r2SCAN run on CaYSc2 [P4mm] finished: interband ε_2 at 3 eV = 7.3, interband ε_2 at 5 eV = 4.0
r2SCAN run on HfRh4Al3 [R-3m] finished: interband ε_2 at 3 eV = 11, interband ε_2 at 5 eV = 9.3